A top Al atom (originally bonded to 3 O) carrying 2 acac (the surface has 2 H on its O atoms) on bare a-Al2O3 (1.11 nm² cell) was studied in r2SCAN+rVV10 (remark: a state may be metastable; one patch of a glass that a learned potential made), where its QTAIM charge of the Al atom equals 2.62 e, its total Bader charge of the ligands equals -1.77 e, its outward movement of the Al atom equals 0.83 Å, its minimum Al-surface bond length equals 1.83 Å and its number of unbroken bonds between the Al atom and the surface equals 3.
A top Al atom (originally bonded to 5 F) carrying 2 acac (the surface has 2 F fewer) on α-AlF3(01-12) at its fivefold site (1.92 nm² cell) was studied in r2SCAN+rVV10 (remark: a state may be metastable), where its QTAIM charge of the Al atom equals 2.65 e, its total Bader charge of the ligands equals -1.65 e, its outward movement of the Al atom equals 0.30 Å, its minimum Al-surface bond length equals 1.80 Å and its number of unbroken bonds between the Al atom and the surface equals 4.